TiTlNaO3 (space group C2/c) was studied in r2SCAN meta-GGA, where its sodium electric field gradient (V_zz) equals -0.68 ×10²¹ V/m², its η_Q(Na) equals 0.11, its unsigned quadrupole coupling constant (QCC) of Na equals 1.72 MHz, its highest ν_NQR(Na) equals 0.860 MHz, its thallium electric field gradient (V_zz) equals 12.3 ×10²¹ V/m² and its η_Q(Tl) equals 0.68.
Within r2SCAN meta-GGA, In3Pt2Ti3 (space group P-62m) is found to have a titanium electric field gradient (V_zz) of 5.12 ×10²¹ V/m², a η_Q(Ti) of 0.25, an unsigned quadrupole coupling constant (QCC) of Ti of 30.6 MHz, a highest ν_NQR(Ti) of 6.51 MHz, an indium electric field gradient (V_zz) of -9.10 ×10²¹ V/m² and a η_Q(In) of 0.07.
FeK2Br4 (space group P-1) was studied in r²SCAN+U+rVV10, where its iron electric field gradient (V_zz) equals 19.5 ×10²¹ V/m² and its η_Q(Fe) equals 0.04.
Ca3PtGa3Sn2 (space group P-62m) was studied in r2SCAN meta-GGA, where its calcium electric field gradient (V_zz) equals -0.84 ×10²¹ V/m², its η_Q(Ca) equals 0.84, its unsigned quadrupole coupling constant (QCC) of Ca equals 0.826 MHz, its highest ν_NQR(Ca) equals 0.164 MHz, its gallium electric field gradient (V_zz) equals -6.10 ×10²¹ V/m² and its η_Q(Ga) equals 0.12.
Ni3ScCa2As4 (space group P-4m2) was studied in r2SCAN meta-GGA, where its calcium electric field gradient (V_zz) equals 0.43 ×10²¹ V/m², its η_Q(Ca) equals 0.49, its unsigned quadrupole coupling constant (QCC) of Ca equals 0.428 MHz, its highest ν_NQR(Ca) equals 0.089 MHz, its scandium electric field gradient (V_zz) equals 0.74 ×10²¹ V/m² and its η_Q(Sc) equals 0.00.
Within r2SCAN meta-GGA, In3Pd2CoMg3 (space group P-62m) is found to have a magnesium electric field gradient (V_zz) of -0.57 ×10²¹ V/m², a η_Q(Mg) of 0.65, an unsigned quadrupole coupling constant (QCC) of Mg of 2.73 MHz, a highest ν_NQR(Mg) of 0.766 MHz, a cobalt electric field gradient (V_zz) of 7.40 ×10²¹ V/m² and a η_Q(Co) of 0.12.
Within r2SCAN meta-GGA, GaZrMg2 (space group P4/mmm) is found to have a magnesium electric field gradient (V_zz) of 1.65 ×10²¹ V/m², a η_Q(Mg) of 0.53, an unsigned quadrupole coupling constant (QCC) of Mg of 7.92 MHz, a highest ν_NQR(Mg) of 2.27 MHz, a zirconium electric field gradient (V_zz) of 3.20 ×10²¹ V/m² and a η_Q(Zr) of 0.00.
Within r2SCAN meta-GGA, InTbO3 (space group P6_3cm) is found to have an indium electric field gradient (V_zz) of -13.6 ×10²¹ V/m², a η_Q(In) of 0.03, an unsigned quadrupole coupling constant (QCC) of In of 253 MHz and a highest ν_NQR(In) of 42.2 MHz.